DFT results

Within PBEsol+D3(BJ), a neutral $\mathrm{Al_{i}}$ center in tetragonal AgGaAl$_5$ [P4/mmm] (28-atom host supercell) is found to have a density of states within about 0.4 eV of the Fermi energy of 0.357 states/eV per atom. The (10$\bar{1}$1) facet of trigonal RaCa$_2$As$_2$ [P$\bar{3}$m1] (film thickness 11.2 Å) was studied in r2SCAN meta-GGA, where its VBM depth below vacuum equals 3.26 eV. The (110) surface of Ca2Ag [Pnma] (7.1 Å film) was studied in HSE06 hybrid DFT, where its work function φ equals 2.95 eV. Within GGA-PBEsol, monoclinic Ga$_3$P$_2$Sb [Cm] is found to have a volume per atom of 22.6 Å^3/atom. Within HSE06 hybrid DFT, orthorhombic RbMg$_3$CdP$_3$ [Pmm2] is found to have a calculated E$_{gap}$ of 1.89 eV. A $\mathrm{Cl_{C}}$ center in Ta$_2$GaC MAX phase (substitution level 1/8) was studied in MACE-MPA-0 (machine-learned potential), where its substitution energy E$_{sub}$ equals 4.00 eV. The (100) facet of tetragonal YScIn$_2$N$_4$ [I$\bar{4}$m2] (film thickness 9.4 Å) was studied in HSE06 hybrid DFT, where its CBM depth below vacuum equals 2.49 eV. A 2D sheet of triclinic Ti$_2$PdS$_6$ [P$\bar{1}$] (2 ML) was studied in MS-B86bl, where its VBM depth below vacuum equals 5.53 eV. Within DFT-LDA, tetragonal Ni$_5$Zn$_2$As [I4/mmm] is found to have a density of states within about 0.2 eV of the Fermi energy of 0.779 states/eV per atom. A neutral $\mathrm{V_{Zn}}$ center (site 1 of 2) in tetragonal MgCdZn$_2$O$_4$ [I$\bar{4}$] (32-atom host supercell) was studied in HSE06 hybrid DFT, where its mean outward displacement of first-shell atoms from the defect site equals 0.446 Å and its maximum host-atom displacement Δr$_{max}$ equals 0.447 Å. A $\mathrm{Cl_{S}}$ center in chalcopyrite CuInS$_2$ (substitution level 1/16) was studied in r2SCAN meta-GGA, where its unit-cell edge length a equals 5.556 Å, its c-axis lattice parameter equals 11.25 Å, its mean dopant–neighbour distance over the 4 closest atoms equals 2.759 Å and its relative variation of the volume per atom equals 2.322 %. Within HSE06 hybrid DFT, Pd4Cu [I4/mmm] is found to have a density of states within about 0.4 eV of the Fermi energy of 0.863 states/eV per atom. Within HISS, the (11$\bar{2}$0) facet of trigonal CdZn$_3$Se$_2$Te$_2$ [P3m1] (film thickness 6.3 Å) is found to have a calculated minimum vertical band gap of 3.087 eV. The (010) facet of monoclinic Ag$_2$CdSiS$_3$Se [Cm] (film thickness 7.8 Å) was studied in HSE06 hybrid DFT, where its calculated minimum vertical band gap equals 2.512 eV. Within HLE16, the (11$\bar{2}$0) facet of rhombohedral CuBiS$_2$ [R$\bar{3}$m] (film thickness 6.3 Å) is found to have a VBM depth below vacuum of 6.14 eV. A 2D sheet of monoclinic NbW$_3$S$_7$Se [Cm] (2 ML) was studied in vdW-DF-C09, where its calculated E$_{gap}$ equals 0.00 eV.